Calculated properties

Task: estimate the harmonic transition-state theory on rev-vdW-DF2 result for the surface reaction O2(a) → 2 O(a) on ruthenium (0001) precovered with 3.1 Me-amd per square nanometre (1.59 nm² cell, Me-amd: N,N'-dimethylacetamidinate) (remark: this method missed its lab check on clean surfaces' barriers; any barrier to entering the layer is left out).
Answer: log10 of the reactive sticking coefficient at 300 °C, neglecting site blocking by the layer 0.0

Q: What does harmonic transition-state theory on r2SCAN+rVV10//rev-vdW-DF2 give for the breakup of surface-bound Mo(C6H6)(CO)3 into adsorbed Mo(CO)3 and C6H6 fragments on the (110) face of molybdenum already carrying 9.1 NH per square nanometer (1.75 nm² of surface per periodic cell) (remark: the same calculation in rev-vdW-DF2 missed its lab check on clean surfaces' barriers; counts from the reactant's rearranged layer; the top may be too high, as its layer is in a higher form than the reactant's; only an estimate, as no saddle converged; may be too fast, as any rise to the separated fragments isn't counted)?
A: The log10 of the reactive sticking coefficient at 300 °C, neglecting site blocking by the layer is 0.0.